First-principles data

Calculations on an inhibitor layer of acetylacetone (enol) (bound by Hacac + NH2* → C5H7O2* + NH3) on a-Si₃N₄ slab terminated by NH₂ (4.3 nm⁻²) and NH (4.3 nm⁻²) (1.16 nm² supercell, coverage of 0.9 molecules/nm²) with r2SCAN+rVV10 (remark: one patch of a glass that a learned potential made; the slab has a lower form; this layer may not form) yield a mean length of the O-Si bonds to the surface of 1.70 Å, a mean Bader charge of a molecule's largest adsorbed fragment of -0.89 e and a change in the cell's dipole moment from the uninhibited surface (positive if its positive end points outward) of -0.04 e Å.
Calculations on a full inhibitor layer of pivalic acid (bound by tBuCOOH + OH* → C5H9O2* + H2O) on amorphous SiO₂ surface with an OH density of 4.1 nm⁻² (1.45 nm² supercell, coverage of 2.8 molecules/nm²) with r2SCAN+rVV10 (remark: one patch of a glass that a learned potential made; the slab has a lower form) yield a mean length of the O-Si bonds to the surface of 1.65 Å, a mean Bader charge of a molecule's largest adsorbed fragment of -0.83 e and a change in the cell's dipole moment from the uninhibited surface (positive if its positive end points outward) of 0.72 e Å.